Simulation summary

[PET-OMAD-S (machine-learned potential)] ordered SrS₀.₅Te₀.₅ (#166): mean phonon thermal conductivity κ_ph at a temperature of 300 K = 3.907 W/mK, lattice thermal conductivity perpendicular to the c axis at 300 K = 3.590 W/mK, lattice contribution to the c-axis thermal conductivity at 300 K = 4.541 W/mK, direction-averaged lattice contribution to the thermal conductivity at 300 K with every element isotopically pure = 3.963 W/mK
[DFT-r2SCAN] ZrTiHf₂O₈ (#71) (remark: doubtful: two programs disagree under PBEsol): mean phonon thermal conductivity κ_ph at a temperature of 300 K = 8.344 W/mK, direction-averaged lattice contribution to the thermal conductivity at 300 K with every element isotopically pure = 8.376 W/mK
[PET-OMat-S (machine-learned potential)] GeSi₂ (#164), biaxially strained by +1.5% in the (0001) plane: mean phonon thermal conductivity κ_ph at a temperature of 300 K = 61.93 W/mK, lattice thermal conductivity perpendicular to the c axis at 300 K = 68.62 W/mK, lattice contribution to the c-axis thermal conductivity at 300 K = 48.56 W/mK, direction-averaged lattice contribution to the thermal conductivity at 300 K with every element isotopically pure = 70.78 W/mK
[PET-OMAD-S (machine-learned potential)] InAlPAs (#160): mean phonon thermal conductivity κ_ph at a temperature of 300 K = 29.03 W/mK, lattice thermal conductivity perpendicular to the c axis at 300 K = 30.92 W/mK, lattice contribution to the c-axis thermal conductivity at 300 K = 25.24 W/mK, direction-averaged lattice contribution to the thermal conductivity at 300 K with every element isotopically pure = 29.10 W/mK
[PET-OMat-S (machine-learned potential)] ordered Cd₀.₇₅Mg₀.₂₅S (#38): mean phonon thermal conductivity κ_ph at a temperature of 300 K = 8.551 W/mK, direction-averaged lattice contribution to the thermal conductivity at 300 K with every element isotopically pure = 8.808 W/mK
[PET-OMAD-S+D3(BJ) (machine-learned potential)] SnHfO₃ (#160): mean phonon thermal conductivity κ_ph at a temperature of 300 K = 4.523 W/mK, lattice thermal conductivity perpendicular to the c axis at 300 K = 5.016 W/mK, lattice contribution to the c-axis thermal conductivity at 300 K = 3.536 W/mK, direction-averaged lattice contribution to the thermal conductivity at 300 K with every element isotopically pure = 4.547 W/mK
[DFT-r2SCAN] LiO (#12), uniaxial [010] strain of -1.2%: mean phonon thermal conductivity κ_ph at a temperature of 300 K = 11.30 W/mK, direction-averaged lattice contribution to the thermal conductivity at 300 K with every element isotopically pure = 11.38 W/mK
[DFT-r2SCAN] PbMgSeTe (R3m) (remark: doubtful): mean phonon thermal conductivity κ_ph at a temperature of 300 K = 1.009 W/mK, lattice thermal conductivity perpendicular to the c axis at 300 K = 0.984 W/mK, lattice contribution to the c-axis thermal conductivity at 300 K = 1.060 W/mK, direction-averaged lattice contribution to the thermal conductivity at 300 K with every element isotopically pure = 1.012 W/mK